Calculated properties

r2SCAN+rVV10 gives a free-standing (011) film of 8 cation layers cut from polar orthorhombic (Pca21) Hf0.5Zr0.5O2 (polar axis c, Hf and Zr in alternate planes, at -3% biaxial strain, bare) (remark: not checked against measurements; it may have no barrier to the lower form; only metastable) a polar displacement ratio u_mid/u_bulk (mid-film component along u_bulk) of 65 %, an abs. IP polar displacement, cations vs. anions, film center of 0.222 angstrom and a mid-film polar displacement δz (cations relative to anions, z toward the positive face) of 0.075 angstrom.